DFT results

TPSS run on yavapaiite-type BaSnP2O8, point defect Si_P, with 25% silicon finished: net spin magnetisation per cell = 1 Bohr magnetons, highest spin magnetic moment among all atomic sites = 0.510 Bohr magnetons
PBEsol run on NiBr2, S substituting for Br in a sheet, 1 in 24 finished: net spin magnetisation per cell = 23 Bohr magnetons, highest spin magnetic moment among all atomic sites = 1.354 Bohr magnetons
PBEsol run on zircon-type BTaO4, point defect Mo_Ta, 1 out of 6 finished: net spin magnetisation per cell = 0.999 Bohr magnetons
LDA run on potassium rubidium hydride (KRbH2) (P4/mmm), point defect O_H, with 25% oxygen (remark: doubtful: the moment doesn't fit the electron count, so bands are partly filled on this k-mesh) finished: net spin magnetisation per cell = 0.744 Bohr magnetons, highest spin magnetic moment among all atomic sites = 0.449 Bohr magnetons